Simulation summary

## 5-layer WS2 slab with the stacking sequence AbA BcB AbA BcB AbA, site order: bottom to top, uppercase = anion
LDA results
remark: not checked against measurements
fixed lattice constant (a = a_monolayer): 3.131 Å
potential step ΔV (upper minus lower vacuum): 0.0 mV
2D polarization Pz (+z upward, normal to the layers): 0.000 pC/m

## MoSe2/WSe2/WSe2 van der Waals heterostructure (bottom/middle/top) in the AbA/CaC/AbA configuration, stacking sequence read from the bottom up, capital letters denote anions, lattice-matched by strain
optB86b-vdW results
remark: not checked against measurements
lattice const.: 3.295 Å
interlayer binding energy Eb per interface: 24.79 meV Å⁻²
potential step ΔV (upper minus lower vacuum): 41.4 mV
2D polarization Pz (+z upward, normal to the layers): 0.367 pC/m

## 5-layer stack of BN in Ab Bc Ab Ba Ab stacking, site order: bottom to top, uppercase = anion
optB86b-vdW results
remark: not checked against measurements
fixed lattice constant (a = a_monolayer): 2.510 Å
interlayer binding energy Eb per interface: 25.46 meV Å⁻²
potential step ΔV (upper minus lower vacuum): -3.9 mV
2D polarization Pz (+z upward, normal to the layers): -0.035 pC/m

## a 5-layer stack of MoS2 in AbA BcB CaC AcA CaC stacking, sites lettered from the bottom, anions in capitals
LDA results
remark: not checked against measurements
fixed lattice constant (a = a_monolayer): 3.120 Å
potential step ΔV (upper minus lower vacuum): -167.3 mV
2D polarization Pz (+z upward, normal to the layers): -1.481 pC/m

## 3-layer stack of InSe in AbbA CaaC AbbA stacking, site order: bottom to top, uppercase = anion
r2SCAN+rVV10 results
fixed lattice constant (a = a_monolayer): 4.005 Å

## 5-layer stack of WSe2 in AbA BcB CaC AcA CaC stacking, site order: bottom to top, uppercase = anion
rev-vdW-DF2 results
remark: not checked against measurements
fixed lattice constant (a = a_monolayer): 3.299 Å
interlayer binding energy Eb per interface: 22.80 meV Å⁻²
potential step ΔV (upper minus lower vacuum): -106.6 mV
2D polarization Pz (+z upward, normal to the layers): -0.944 pC/m

## GaSe (3 ML, AbbA BccB CaaC stacking), site order: bottom to top, uppercase = anion
rev-vdW-DF2 results
remark: not checked against measurements
fixed lattice constant (a = a_monolayer): 3.783 Å
interlayer binding energy Eb per interface: 15.63 meV Å⁻²
potential step ΔV (upper minus lower vacuum): -48.3 mV
2D polarization Pz (+z upward, normal to the layers): -0.428 pC/m

## a 7-layer stack of MoSe2 in AbA BcB CaC AbA BcB CaC AbA stacking, sites lettered from the bottom, anions in capitals
optB86b-vdW results
remark: not checked against measurements
fixed lattice constant (a = a_monolayer): 3.291 Å
interlayer binding energy Eb per interface: 24.98 meV Å⁻²
potential step ΔV (upper minus lower vacuum): -316.5 mV
2D polarization Pz (+z upward, normal to the layers): -2.802 pC/m

## a bilayer of α-In2Se3 (fourfold side up) on α-In2Se3 (fourfold side down) sliding from AbBcA BaCcB to AbBcA CbAaC stacking, at +1% biaxial strain, sites lettered from the bottom, anions in capitals
rev-vdW-DF2 results
remark: not checked against measurements
lattice const. (fixed to the 1L value at this strain): 4.097 Å
change in the electrostatic potential jump, upper minus lower vacuum: -66.8 mV
switchable P_2D (half the absolute change in vertical dipole per area): 0.296 pC/m
monolayer 2D elastic constant C11: 61.9 N/m
monolayer 2D elastic constant C12: 23.3 N/m

## monolayer HfS2 on monolayer GaS in parallel alignment, on sliding from AbbA BcA to AbbA CaB registry, stacking sequence read from the bottom up, capital letters denote anions, lattice-matched by strain
LDA results
remark: not checked against measurements
lattice const.: 3.547 Å
change in the electrostatic potential jump, upper minus lower vacuum: 98.3 mV
switchable P_2D (half the absolute change in vertical dipole per area): 0.435 pC/m
sliding barrier (out of AbbA BcA stacking): 22.97 meV per unit cell
sliding barrier per area (out of AbbA BcA stacking): 2.108 meV/Å²
sliding barrier (out of AbbA CaB stacking): 4.35 meV per unit cell